Computed values

Crystal; Space group; Case; Theory; Remark; Result
CsSe4TlY2; No. 187; -0.5% [0001] uniaxial strain; HSE; -; calculated energy gap 2.31 eV
Si2Sr; No. 129; -; GGA-PBEsol; doubtful: two programs disagree under PBEsol; ρ0λ along c 21.29 10⁻¹⁶ Ω m²
B2 AlRu; No. 221; +0.75% (110) biaxial strain; LDA; -; lowest ω_opt(Γ) (< 0 if imaginary) 310.7 1/cm
Co3Ga2V; No. 65; -; r²SCAN+rVV10; -; "N(E) within ~0.4 eV of EF 0.507 states/eV per atom; spin polarization near the Fermi level 58.16 %; largest atomic spin magnetic moment 0.995 μB"